| formula | case | functional | remark | change from spin-orbit coupling in the optical effective mass (undoped host with as many electrons in rigid bands) [%] |
|---|---|---|---|---|
| Ga-site-doped GaSb (F-43m) with 2.7×10²⁰ Si atoms per cm³ (1.56% of that sublattice) | periodic doping with neutral atoms, cell held at the pristine r2SCAN+rVV10 size and shape | r²SCAN | the same calculation in HSE06 missed its lab check | 1 |